Simulation summary

Cs$_{2}$TcBr$_{6}$ (Fm$\bar{3}$m, no. 225) was studied in GGA-PBEsol, where its D(E) averaged from about 0.2 eV below to about 0.2 eV above E$_{F}$ equals 1.384 states/eV per atom.
Within HSE06 hybrid DFT, TiNb (110) (P4/mmm, no. 123) (14.5 Å film) is found to have a D(E) averaged from about 0.2 eV below to about 0.2 eV above E$_{F}$ of 1.095 states/eV per atom.
Within HSE06 hybrid DFT, ScPt$_{3}$Al$_{2}$ (10$\bar{1}$0) (P6$_{3}$/mmc, no. 194) (7.4 Å film) is found to have a D(E) averaged from about 0.2 eV below to about 0.2 eV above E$_{F}$ of 0.575 states/eV per atom.
Zr$_{4}$RhGa (I422, no. 97) was studied in HSE12, where its D(E) averaged from about 0.2 eV below to about 0.2 eV above E$_{F}$ equals 0.523 states/eV per atom.
Sc$_{5}$Sb$_{4}$S (I4/mmm, no. 139) was studied in r2SCAN+D3(BJ)-ATM+SOC, where its D(E) averaged from about 0.2 eV below to about 0.2 eV above E$_{F}$ equals 0.264 states/eV per atom.
Within GGA-PBEsol, Lu$_{2}$Au$_{2}$In (100) (P4/mbm, no. 127) (7.7 Å film) (remark: doubtful) is found to have a D(E) averaged from about 0.2 eV below to about 0.2 eV above E$_{F}$ of 0.679 states/eV per atom.
Within optB86b-vdW, Ni$_{4}$AgAl$_{5}$ (P4/mmm, no. 123) is found to have a D(E) averaged from about 0.2 eV below to about 0.2 eV above E$_{F}$ of 0.368 states/eV per atom.
A (100) film of Zr2PtSi2Ge (about 8 Å thick (on the ordered crystal's own axes), with Ti for the outermost Ge) was studied in GGA-PBEsol, where its D(E) averaged from about 0.2 eV below to about 0.2 eV above E$_{F}$ equals 0.702 states/eV per atom, its spin polarization P close to the Fermi level equals -9.39 % and its largest single-site spin moment (m$_{max}$) equals 0.731 Bohr magnetons.
Within optPBE-vdW, Ba$_{2}$PtNi (11$\bar{2}$0) (R3m, no. 160) (6.5 Å film) is found to have a D(E) averaged from about 0.2 eV below to about 0.2 eV above E$_{F}$ of 0.964 states/eV per atom, a spin polarization P close to the Fermi level of -4.05 % and a largest single-site spin moment (m$_{max}$) of 0.357 Bohr magnetons.
Within GGA-PBEsol, Pt$_{3}$Ge$_{2}$Si$_{2}$ (C2/m, no. 12) is found to have a D(E) averaged from about 0.2 eV below to about 0.2 eV above E$_{F}$ of 0.288 states/eV per atom.
Within GGA-PBEsol, PtPd$_{6}$Au$_{2}$ (C2/m, no. 12) is found to have a D(E) averaged from about 0.2 eV below to about 0.2 eV above E$_{F}$ of 1.544 states/eV per atom.
Within r2SCAN meta-GGA, MgAgSn (110) (I4/mmm, no. 139) (6.8 Å film) is found to have a D(E) averaged from about 0.2 eV below to about 0.2 eV above E$_{F}$ of 0.506 states/eV per atom.
RuRh4 (I4/m) was studied in HSE06 hybrid DFT, where its D(E) averaged from about 0.2 eV below to about 0.2 eV above E$_{F}$ equals 0.941 states/eV per atom.
Within r2SCAN meta-GGA, CoPt$_{2}$ (001) (Cmcm, no. 63) (9.5 Å film) is found to have a D(E) averaged from about 0.2 eV below to about 0.2 eV above E$_{F}$ of 0.829 states/eV per atom, a spin polarization P close to the Fermi level of -38.38 % and a largest single-site spin moment (m$_{max}$) of 2.233 Bohr magnetons.
TiCo2Al2 (I4mm) was studied in r2SCAN+rVV10, where its D(E) averaged from about 0.2 eV below to about 0.2 eV above E$_{F}$ equals 0.685 states/eV per atom.
HfTa$_{2}$Ge$_{2}$ (101) (P4/mbm, no. 127) (12.5 Å film) was studied in r2SCAN meta-GGA, where its D(E) averaged from about 0.2 eV below to about 0.2 eV above E$_{F}$ equals 0.411 states/eV per atom.
Zr$_{2}$PdAl$_{3}$ (10$\bar{1}$0) (P6$_{3}$/mmc, no. 194) (4.6 Å film) was studied in HSE06 hybrid DFT, where its D(E) averaged from about 0.2 eV below to about 0.2 eV above E$_{F}$ equals 0.687 states/eV per atom.
Within HSE06 hybrid DFT, Pd$_{2}$AuAgSn$_{4}$ (P$\bar{3}$m1, no. 164) is found to have a D(E) averaged from about 0.2 eV below to about 0.2 eV above E$_{F}$ of 0.304 states/eV per atom.
BaYBi (I4/mmm, no. 139) was studied in HSEsol, where its D(E) averaged from about 0.2 eV below to about 0.2 eV above E$_{F}$ equals 1.072 states/eV per atom.
TiRu$_{6}$Al$_{5}$ (010) (Cmmm, no. 65) (6.3 Å film) was studied in HSE06 hybrid DFT, where its D(E) averaged from about 0.2 eV below to about 0.2 eV above E$_{F}$ equals 0.426 states/eV per atom.
The (100) surface of Rh2InP (Pmmn) (3.5 Å film) was studied in HSE06 hybrid DFT (remark: doubtful), where its D(E) averaged from about 0.2 eV below to about 0.2 eV above E$_{F}$ equals 0.258 states/eV per atom.
The (0001) surface of BaPb3 (R-3m) (14.3 Å film) was studied in DFT-LDA, where its D(E) averaged from about 0.2 eV below to about 0.2 eV above E$_{F}$ equals 0.510 states/eV per atom.
The (110) facet of NbO (niobium(II) oxide) (Pm$\bar{3}$m, no. 221) (6.9 Å film) was studied in optB88-vdW, where its D(E) averaged from about 0.2 eV below to about 0.2 eV above E$_{F}$ equals 0.796 states/eV per atom.
Ag$_{2}$H$_{2}$F$_{5}$ (010) (Immm, no. 71) (9.6 Å film) was studied in r2SCAN meta-GGA, where its D(E) averaged from about 0.2 eV below to about 0.2 eV above E$_{F}$ equals 0.563 states/eV per atom.
Within HSE06 hybrid DFT, the (001) surface of NiSe (P42/mnm) (10.7 Å film) is found to have a D(E) averaged from about 0.2 eV below to about 0.2 eV above E$_{F}$ of 0.465 states/eV per atom.
Within r2SCAN meta-GGA, Ba$_{8}$Au$_{2}$P (100) (C2/m, no. 12) (6.6 Å film) is found to have a D(E) averaged from about 0.2 eV below to about 0.2 eV above E$_{F}$ of 1.350 states/eV per atom.
The (100) surface of CaIn2Ga2 (I4/mmm) (9.1 Å film) was studied in HISS, where its D(E) averaged from about 0.2 eV below to about 0.2 eV above E$_{F}$ equals 0.349 states/eV per atom.
A (100) slab of PdAgF$_{4}$ (about 11 Å thick ({110} on the underlying tetragonal axes), with Br for the outermost F) was studied in HSE06 hybrid DFT, where its D(E) averaged from about 0.2 eV below to about 0.2 eV above E$_{F}$ equals 0.317 states/eV per atom.
Within vdW-DF2, Y$_{3}$Ru$_{2}$Ni (110) (P4/mmm, no. 123) (9.5 Å film) is found to have a D(E) averaged from about 0.2 eV below to about 0.2 eV above E$_{F}$ of 0.853 states/eV per atom.
Ir$_{3}$PtAl$_{4}$ (110) (P4/mmm, no. 123) (10.3 Å film) was studied in MS-PBEl, where its D(E) averaged from about 0.2 eV below to about 0.2 eV above E$_{F}$ equals 0.457 states/eV per atom.
Within HISS, Pd$_{2}$AuBi (110) (Fm$\bar{3}$m, no. 225) (7.0 Å film) is found to have a D(E) averaged from about 0.2 eV below to about 0.2 eV above E$_{F}$ of 0.301 states/eV per atom.
Within r2SCAN meta-GGA, a (110) slab of TiRu$_{2}$Si (about 15 Å thick, with Ge for the outermost Si) is found to have a D(E) averaged from about 0.2 eV below to about 0.2 eV above E$_{F}$ of 0.274 states/eV per atom.